Simulation summary

We ran PBE on monoclinic scandium tantalate (ScTaO$_4$) [C2/m, No. 12] (remark: doubtful) and found that its reciprocal of the direction-averaged inverse hole effective mass is 6.830 m_0.

When a 2D form of rhombohedral boron nitride (1-layer) is calculated with MS2, the reciprocal of the direction-averaged inverse hole effective mass is 0.650 m_0.

When Zn3CdS2Se2 [Fmm2] is calculated with PBE+D3(BJ), the reciprocal of the direction-averaged inverse hole effective mass is 0.267 m_0.

When orthorhombic Mo3 Te8 W1 [Pmm2, No. 25] is calculated with r²SCAN (remark: doubtful), the reciprocal of the direction-averaged inverse hole effective mass is 1.371 m_0.

We ran rev-vdW-DF2 on a 2D form of monoclinic aluminum monoselenide (AlSe) [C2/m, No. 12] (1-layer) and found that its reciprocal of the direction-averaged inverse hole effective mass is 0.812 m_0.

We ran PBEsol on monoclinic Al1 Ga1 In2 N6 Sc2 [Cm, No. 8] and found that its reciprocal of the direction-averaged inverse hole effective mass is 0.744 m_0.

When YGa2AlN4 [Pm] is calculated with PBEsol (remark: doubtful), the reciprocal of the direction-averaged inverse hole effective mass is 2.774 m_0.

We ran r2SCAN+D4 on rhombohedral Al2 Ga1 In1 S6 [R3, No. 146] and found that its reciprocal of the direction-averaged inverse hole effective mass is 0.660 m_0, its Hill shear modulus is 45.60 GPa, its Young's modulus (Voigt–Reuss–Hill average) is 118.7 GPa, its highest Gamma-point phonon wavenumber of the calculated cell is 388.8 1/cm, its Poisson's ratio ν$_H$ in the Hill approximation is 0.301 and its longitudinal wave speed c$_L$ in a polycrystal is 6.425 km s⁻¹.

When Sb2SSeTe [R3m] is calculated with PBE+D3(BJ), the reciprocal of the direction-averaged inverse hole effective mass is 0.205 m_0, the Hill shear modulus is 24.83 GPa, the Young's modulus (Voigt–Reuss–Hill average) is 61.48 GPa, the single-crystal elastic constant C11 is 86.94 GPa and the single-crystal elastic constant C12 is 27.72 GPa.

When CdHgZnTe3 [Imm2] is calculated with WC, the reciprocal of the direction-averaged inverse hole effective mass is 0.089 m_0.

When tetragonal Ba4 Hf1 O12 Pb2 Zr1 [I4/mmm, No. 139] is calculated with PBEsol (remark: doubtful), the reciprocal of the direction-averaged inverse hole effective mass is 0.689 m_0.

When monoclinic Br4 Nb2 S3 Se1 [Cm, No. 8] is calculated with SCAN, the reciprocal of the direction-averaged inverse hole effective mass is 1.808 m_0.

When rhombohedral Pt1 Se6 Sn2 [R$\bar{3}$, No. 148] is calculated with PBE+D3(BJ) (remark: doubtful: the gap is so narrow that the bands may be inverted), the reciprocal of the direction-averaged inverse hole effective mass is 0.230 m_0.

When monoclinic Cd1 Mg7 S4 Se2 Te2 [Pm, No. 6] is calculated with PBEsol, the reciprocal of the direction-averaged inverse hole effective mass is 0.507 m_0 and the ΔE$_{mix}$ vs. Pm Cd$_4$S$_2$TeSe and Pm Mg$_4$S$_2$TeSe is 4.492 meV per atom.

We ran LDA on triclinic Ge1 Hf2 O8 Si1 [P$\bar{1}$, No. 2] and found that its reciprocal of the direction-averaged inverse hole effective mass is 1.962 m_0 and its ΔE$_{mix}$ vs. C2/m Si$_3$GeO$_8$ and C2/m Hf$_3$GeO$_8$ is 62.33 meV per atom.

We ran r2SCAN+D3(BJ)-ATM on a 2D form of Br1 Cl6 I1 N8 Zr8 and found that its reciprocal of the direction-averaged inverse hole effective mass is 0.508 m_0 and its mixing enthalpy ΔH$_{mix}$ with respect to Zr$_4$N$_4$Cl$_3$Br and Zr$_4$N$_4$Cl$_3$I in the same 2D structure is 0.191 meV per atom.

When a 2D form of hexagonal As1 Hg3 I1 S1 Se3 [P6$_3$mc, No. 186] (thickness of 2 layers) is calculated with r2SCAN+D3(BJ), the reciprocal of the direction-averaged inverse hole effective mass is 0.506 m_0.

When orthorhombic Ge1 O8 Si1 Sn1 Zr1 [Pmmm, No. 47] is calculated with r²SCAN, the reciprocal of the direction-averaged inverse hole effective mass is 2.180 m_0.

When monoclinic Mo1 S4 Se2 W2 [Cm, No. 8] is calculated with r2SCAN+D3(BJ), the reciprocal of the direction-averaged inverse hole effective mass is 0.739 m_0.

When monoclinic Ga1 In1 N3 Sc1 [Cm, No. 8] is calculated with PBEsol, the reciprocal of the direction-averaged inverse hole effective mass is 0.912 m_0.

We ran PBE on Tl2Ga2Se2TeS [Fmm2] (remark: doubtful: the gap is so narrow that the bands may be inverted) and found that its reciprocal of the direction-averaged inverse hole effective mass is 0.409 m_0.

When Li2TaNbO6 [C2] is calculated with PBE, the reciprocal of the direction-averaged inverse hole effective mass is 1.579 m_0.

We ran r²SCAN on monoclinic Al1 Ga1 Sb2 [Cm, No. 8] and found that its reciprocal of the direction-averaged inverse hole effective mass is 0.152 m_0.

We ran PBEsol on orthorhombic Cl3 Cs2 F3 Si1 [Fmm2, No. 42] and found that its reciprocal of the direction-averaged inverse hole effective mass is 1.449 m_0.

We ran PBEsol on hexagonal Hf1 O9 Si3 Sr1 [P$\bar{6}$c2, No. 188] and found that its reciprocal of the direction-averaged inverse hole effective mass is 2.827 m_0.

When MgZn3F8 [Immm] is calculated with r²SCAN (remark: doubtful), the reciprocal of the direction-averaged inverse hole effective mass is 2.402 m_0.

We ran vdW-DF-cx on a 2D form of 2H-molybdenum ditelluride [P6$_3$/mmc, No. 194] (1-layer) and found that its reciprocal of the direction-averaged inverse hole effective mass is 0.696 m_0.

When monoclinic Al1 La1 O8 Ta2 [Cm, No. 8] is calculated with vdW-DF-C09 (remark: doubtful), the reciprocal of the direction-averaged inverse hole effective mass is 4.572 m_0.

When tetragonal Ba4 O12 Sn2 Ti1 Zr1 [I4/mmm, No. 139] is calculated with PBE (remark: doubtful), the reciprocal of the direction-averaged inverse hole effective mass is 1.218 m_0.

When Cs2PbCdBrCl5 [Pmmm] is calculated with r²SCAN, the reciprocal of the direction-averaged inverse hole effective mass is 0.281 m_0.

When monoclinic Al3 As4 Ga1 [Cc, No. 9] is calculated with r²SCAN, the reciprocal of the direction-averaged inverse hole effective mass is 0.228 m_0.

When tetragonal Au4 Ba1 O8 Sr1 [I$\bar{4}$, No. 82] is calculated with PBE+D3 (remark: doubtful), the reciprocal of the direction-averaged inverse hole effective mass is 2.715 m_0.